Computed values

Ag₂CdO₄ (I4₁/a, #88) | r²SCAN | Ag RMS displacement per axis at 0 K 0.033 Å | Cd RMS displacement per axis at 0 K 0.039 Å | O RMS displacement per axis at 0 K 0.056 Å
BaSrMgTeO₆ (F4̄3m, #216) | r²SCAN | Ba RMS displacement per axis at 0 K 0.033 Å | Sr RMS displacement per axis at 0 K 0.044 Å | Mg RMS displacement per axis at 0 K 0.050 Å | Te RMS displacement per axis at 0 K 0.027 Å | O RMS displacement per axis at 0 K 0.060 Å
Sr₂Sb₂O₅ (Pnma, #62) | r²SCAN | Sr RMS displacement per axis at 0 K 0.041 Å | Sb RMS displacement per axis at 0 K 0.037 Å | O RMS displacement per axis at 0 K 0.063 Å
Sr2YNbO6 (P21/c) | r²SCAN | Sr RMS displacement per axis at 0 K 0.042 Å | Y RMS displacement per axis at 0 K 0.034 Å | Nb RMS displacement per axis at 0 K 0.031 Å | O RMS displacement per axis at 0 K 0.060 Å
Ca₂ZnBiSb (Cmc2₁, #36) | r2SCAN+rVV10 | Ca RMS displacement per axis at 0 K 0.057 Å | Zn RMS displacement per axis at 0 K 0.051 Å | Bi RMS displacement per axis at 0 K 0.038 Å | Sb RMS displacement per axis at 0 K 0.038 Å
cobalt fluorosilicate (R3̄, #148) | r2SCAN+U | Co RMS displacement per axis at 0 K 0.042 Å | Si RMS displacement per axis at 0 K 0.042 Å | F RMS displacement per axis at 0 K 0.060 Å
Y2NiTiO6 (P21/c) | r2SCAN+U | Y RMS displacement per axis at 0 K 0.036 Å | Ni RMS displacement per axis at 0 K 0.038 Å | Ti RMS displacement per axis at 0 K 0.038 Å | O RMS displacement per axis at 0 K 0.054 Å
BaMnSnF6 (P3) | r2SCAN+U | Ba RMS displacement per axis at 0 K 0.040 Å | Mn RMS displacement per axis at 0 K 0.048 Å | Sn RMS displacement per axis at 0 K 0.042 Å | F RMS displacement per axis at 0 K 0.071 Å
La-438 (I4/mmm, #139) | r2SCAN+U | La RMS displacement per axis at 0 K 0.033 Å | Ni RMS displacement per axis at 0 K 0.043 Å | O RMS displacement per axis at 0 K 0.059 Å
Cs₃MnH₅ (I4/mcm, #140) | r²SCAN | Cs RMS displacement per axis at 0 K 0.054 Å | Mn RMS displacement per axis at 0 K 0.060 Å | H RMS displacement per axis at 0 K 0.183 Å
HfPdGa (P6̄2c, #190) | r²SCAN | Hf RMS displacement per axis at 0 K 0.032 Å | Pd RMS displacement per axis at 0 K 0.036 Å | Ga RMS displacement per axis at 0 K 0.042 Å
hexalithium uranate (R3̄m, #166) | r²SCAN | Li RMS displacement per axis at 0 K 0.081 Å | U RMS displacement per axis at 0 K 0.026 Å | O RMS displacement per axis at 0 K 0.058 Å
hcp Ru (P63/mmc) | r²SCAN | Ru RMS displacement per axis at 0 K 0.030 Å
Y₆AsO₁₂ (R3̄, #148) | r²SCAN | Y RMS displacement per axis at 0 K 0.037 Å | As RMS displacement per axis at 0 K 0.033 Å | O RMS displacement per axis at 0 K 0.055 Å
Sr₄MoO₆ (C2/c, #15) | r2SCAN+U | Sr RMS displacement per axis at 0 K 0.040 Å | Mo RMS displacement per axis at 0 K 0.032 Å | O RMS displacement per axis at 0 K 0.059 Å
Ba₃SrCa₂Te₆ (C2/m, #12) | r2SCAN+rVV10 | Ba RMS displacement per axis at 0 K 0.041 Å | Sr RMS displacement per axis at 0 K 0.045 Å | Ca RMS displacement per axis at 0 K 0.057 Å | Te RMS displacement per axis at 0 K 0.042 Å
La₃HfSb₅ (P6₃/mcm, #193) | r2SCAN+rVV10 | La RMS displacement per axis at 0 K 0.037 Å | Hf RMS displacement per axis at 0 K 0.032 Å | Sb RMS displacement per axis at 0 K 0.038 Å
anticotunnite lithium sulphide | r²SCAN | Li RMS displacement per axis at 0 K 0.095 Å | S RMS displacement per axis at 0 K 0.056 Å
brookite titania | r²SCAN | Ti RMS displacement per axis at 0 K 0.040 Å | O RMS displacement per axis at 0 K 0.054 Å
ZrTiN₂ (R3̄m, #166) | r²SCAN | Zr RMS displacement per axis at 0 K 0.032 Å | Ti RMS displacement per axis at 0 K 0.041 Å | N RMS displacement per axis at 0 K 0.051 Å
ZnMnGa4Se8 (C2) | r2SCAN+rVV10 | Zn RMS displacement per axis at 0 K 0.049 Å | Mn RMS displacement per axis at 0 K 0.050 Å | Ga RMS displacement per axis at 0 K 0.044 Å | Se RMS displacement per axis at 0 K 0.044 Å
BaLa2CoS5 (I4/mcm) | r²SCAN | Ba RMS displacement per axis at 0 K 0.043 Å | La RMS displacement per axis at 0 K 0.036 Å | Co RMS displacement per axis at 0 K 0.045 Å | S RMS displacement per axis at 0 K 0.056 Å
SrCa₃S₄ (Cmmm, #65) | r²SCAN | Sr RMS displacement per axis at 0 K 0.041 Å | Ca RMS displacement per axis at 0 K 0.051 Å | S RMS displacement per axis at 0 K 0.052 Å
SrAl12O19 (P63mc) | r²SCAN | Sr RMS displacement per axis at 0 K 0.039 Å | Al RMS displacement per axis at 0 K 0.042 Å | O RMS displacement per axis at 0 K 0.049 Å